Computed values

[r2SCAN+rVV10] (101) surface of α-cristobalite SiO2 with a single-silanol density of 4.9 nm⁻², Ga atom (in C4H10GaO3; bonded to O and C, and to 2 O of the surface) of the adsorbed product of the step O-GaEt2* + O3 → O-GaEt(OOOEt)* (earlier: GaEt3 binds at O-H and loses Et as C2H6), coverage = 0.61/nm2 (remark: the product may have lower forms): r(Ga-O) = 1.85 Å, r(Ga-C) = 1.94 Å, shortest Ga(adsorbate)–O(surface) bond length = 1.82 Å, d_max(Ga–O) to the surface = 2.14 Å, z − z(top heavy atom of the adsorbate-free surface) = 1.0 Å
[r2SCAN+rVV10] HfO2(-111) (monoclinic, hydroxylated, 2.3 terminal OH nm⁻² + 2.3 bridging OH nm⁻²), Ga atom (in GaHO; bonded to O, and to 3 O of the surface) of the adsorbed product of the step O-H* + O-Ga(OH)2* → (O)2Ga(OH)* + H2O (earlier: GaMe3 binds at O-H and loses Me as CH4, then H2O replaces the grafted group's Me with OH, releasing CH4 (twice)), coverage = 0.76/nm2 (remark: the product may have lower forms): r(Ga-O) = 1.86 Å, shortest Ga(adsorbate)–O(surface) bond length = 1.74 Å, d_max(Ga–O) to the surface = 2.09 Å, z − z(top heavy atom of the adsorbate-free surface) = 0.2 Å